{"compound": "Ge(100)-(2×1) with each dimer capped by two Cl, one per atom, plus 12.5 adsorbed O per nm²", "system": "periodic surface cell, 1.28 nm² in area", "method": "r²SCAN+rVV10", "remark": "a rebuilt layer, which a real surface needn't reach", "mean net Bader charge before modification, lifted surface Ge atoms bonded to 3 added O atoms [e]": 0.52, "mean Bader charge after the modification, lifted surface Ge bonded to 3 O of the added atoms [e]": 2.40}